ordered W0.5Mo0.5Te1.75Se0.25, 2D slab
functional: DFT (PBE)
remark: doubtful: it includes the strain energy of another functional's geometry
energy of mixing from WMoTe4 and WMoSe4 as such sheets: -5.986 meV/atom

W2Mo2Te5Se3, sheet
functional: DFT (PBE)
remark: doubtful: it includes the strain energy of another functional's geometry
energy of mixing from WMoTe4 and WMoSe4 as such sheets: 12.05 meV/atom

ordered W0.5Mo0.5TeSe, 2D slab
functional: DFT (PBEsol)
energy of mixing from WMoTe4 and WMoSe4 as such sheets: 8.730 meV/atom